Simulation summary

Within r2SCAN ΔSCF, the metal atom (of those within 4 Å) whose 1s level changes most at an O vacancy (charge +2) in amorphous InGaZnO4 (cooled at 3 K/ps) (remark: not checked against measurements; a learned potential made the glass; without the cell's charged background, about 0.2 eV higher per unit of positive charge; some sites aren't minima in HSE06; some sites include a lasting rearrangement of the glass) is found to have an average Ga 2p chemical shift at 6 gallium sites from the mean gallium binding energy in the defect-free film of 0.40 eV, a minimum Ga 2p core-level shift (CLS) across 6 Ga sites, referenced to the mean Ga binding energy in the defect-free film of -0.45 eV and a shift in Ga 2p core-electron binding energy (ΔCEBE) from the Ga average of the film without defects, maximum of 6 gallium sites of 0.94 eV.